DFT results

r2SCAN gives Y2OsPt3Si4 (P-4m2) a DOS near E_F (about ±0.2 eV) of 0.286 states/eV per atom, a Hill shear modulus of 79.80 GPa, a polycrystalline Young's modulus (Hill) of 208.6 GPa, a C11 of 289.4 GPa, a C12 of 117.1 GPa and a C13 of 134.8 GPa.